r2SCAN run on tetragonal Fe2B (I4/mcm), dilute W solute (remark: it replaces Fe; with a chemical potential of -0.19 eV for the replaced atom) finished: impurity solution energy relative to its pure element = 0.77 eV